{"formula": "NbVO4", "sg": "P21212", "case": "double counting: following, bands: r2scan, kelvin: 600, wavelength: 633", "xc": "r²SCAN+DMFT at 600 K with no U on the anions", "reflectance at a wavelength of 633 nm from dynamical mean-field theory [%]": 18, "optical absorption coefficient α at λ = 633 nm (DMFT) [per μm]": 7.0}
{"formula": "Ni3MnO6", "sg": "P-1", "case": "double counting: following, bands: r2scan, kelvin: 600, wavelength: 633", "xc": "r²SCAN+DMFT at 600 K with no U on the anions", "reflectance at a wavelength of 633 nm from dynamical mean-field theory [%]": 29, "optical absorption coefficient α at λ = 633 nm (DMFT) [per μm]": 22.5, "optical absorption edge of the insulator at α = 5 μm⁻¹ from dynamical mean-field theory [eV]": 0.7, "solar absorptance αs of the 200 nm insulating film (DMFT) [%]": 92}